Calculated properties

We ran DFT-r2SCAN on PdNiAu$_6$ (I4/mmm) (-2% (001) biaxial strain) and found that its out-of-plane strain normal to (001) is 3.710 %. We ran DFT-PBEsol on Ti2FeIr2CuGa2 (P-4m2) (-1.5% biaxial strain in the (001) plane) and found that its out-of-plane strain normal to (001) is 2.109 %. When σ-Ta2Al (P42/mnm) (-1.2% biaxial strain in the (001) plane) is calculated with DFT-r2SCAN, the out-of-plane strain normal to (001) is 0.829 %. We ran DFT-r2SCAN on AgAl$_2$S$_4$ (P$\bar{4}$2m) (+1.5% (001) biaxial strain) and found that its out-of-plane strain normal to (001) is -1.447 %. We ran DFT-PBEsol on VCo$_6$Ge (P4/mmm) (-1% (001) biaxial strain) and found that its out-of-plane strain normal to (001) is 1.401 %. We ran DFT-PBEsol on Ir$_{12}$Co$_2$Ni (I4/m) (-0.8% (001) biaxial strain) and found that its out-of-plane strain normal to (001) is 0.752 %. When Tl$_2$VSCl$_5$ (I4mm) (+3% (001) biaxial strain) is calculated with DFT-HSE06, the out-of-plane strain normal to (001) is -3.629 %. When Fe$_6$GaTl (P4/mmm) (-0.75% (001) biaxial strain) is calculated with DFT-PBEsol, the out-of-plane strain normal to (001) is 1.121 %. We ran DFT-r2SCAN on Hf2TiRu (P4/mmm) (+1.5% biaxial strain in the (001) plane) and found that its out-of-plane strain normal to (001) is -1.571 %. When La$_4$Ni$_6$Au$_2$SiGe$_7$ (I$\bar{4}$2m) (-1% (001) biaxial strain) is calculated with DFT-r2SCAN, the out-of-plane strain normal to (001) is 1.027 %. When Ti$_4$CoCu$_8$Al$_3$ (P4/mmm) (+0.8% (001) biaxial strain) is calculated with DFT-PBEsol, the out-of-plane strain normal to (001) is -1.161 %. When Fe$_5$PtCoNi$_3$ (P4mm) (-1.6% (001) biaxial strain) is calculated with DFT-PBEsol, the out-of-plane strain normal to (001) is 1.927 %. When SrCu$_4$Sn$_2$ (I4/mcm) (+2.4% (001) biaxial strain) is calculated with DFT-r2SCAN, the out-of-plane strain normal to (001) is -1.002 %. When Ti$_3$Cu$_4$ (I4/mmm) (-2.4% (001) biaxial strain) is calculated with DFT-r2SCAN, the out-of-plane strain normal to (001) is 2.807 %.